First-principles data

[optB88-vdW//r2SCAN+rVV10] amorphous HfO₂ surface with an OH density of 6.7 nm⁻², full inhibitor layer of hexamethyldisilazane (bound by SiMe3(NHSiMe3) + H* → SiC3H9* + SiC3H11N), supercell area 1.19 nm², surface density 2.5 molecules per nm² (remark: r2SCAN+rVV10 missed its lab check on layers' densities and losses; one patch of a glass that a learned potential made; this layer may not form): mean reaction energy per molecule = -0.80 eV, reaction energy of putting back the most weakly held molecule = -0.68 eV
[r2SCAN+rVV10] bare Ru(0001), full inhibitor layer of CF3C2H4SH (bound by CF3C2H4SH → C3H4SF3* + ½ H2), 1.57 nm² cell, 5.7 molecules per nm² (remark: this method missed its lab check on layers' densities and losses): mean reaction energy per molecule = -2.35 eV, reaction energy of putting back the most weakly held molecule = -1.95 eV
[r2SCAN+rVV10] bare Cu(111), full inhibitor layer of 2,2,6,6-tetramethyl-3,5-heptanedione (enol) (bound by Hthd → C11H19O2* + ½ H2), 1.48 nm² cell, 1.3 molecules per nm² (remark: this method missed its lab check on layers' densities and losses): mean reaction energy per molecule = -0.92 eV, reaction energy of putting back the most weakly held molecule = -0.84 eV
[optB88-vdW//r2SCAN+rVV10] a-SiO₂ surface covered with fluorine at 4.1 atoms/nm², full inhibitor layer of aniline (bound by aniline + F* → C6H6N* + HF), supercell area 1.45 nm², surface density 3.4 molecules per nm² (remark: r2SCAN+rVV10 missed its lab check on layers' densities and losses; one patch of a glass that a learned potential made; the full layer is unfavourable at 200 °C and 100 Pa; the slab has a lower form; this layer may not form): mean reaction energy per molecule = 0.33 eV, reaction energy of putting back the most weakly held molecule = 0.32 eV
[r2SCAN+rVV10] a-Si₃N₄ surface bearing 4.3 NH₂ groups and 4.3 NH groups per nm², full inhibitor layer of methanethiol (bound by MeSH + NH2* → CH3S* + NH3), supercell area 1.16 nm², surface density 3.4 molecules per nm² (remark: this method missed its lab check on layers' densities and losses; one patch of a glass that a learned potential made; the slab has a lower form; this layer may not form): mean reaction energy per molecule = -0.10 eV, reaction energy of putting back the most weakly held molecule = 0.02 eV
[rev-vdW-DF2//r2SCAN+rVV10] pristine Mo(110), full inhibitor layer of imidazole (bound by imidazole → C3H3N2* + ½ H2), supercell area 1.54 nm², surface density 5.9 molecules per nm² (remark: r2SCAN+rVV10 missed its lab check on layers' densities and losses): mean reaction energy per molecule = -1.69 eV, reaction energy of putting back the most weakly held molecule = -0.52 eV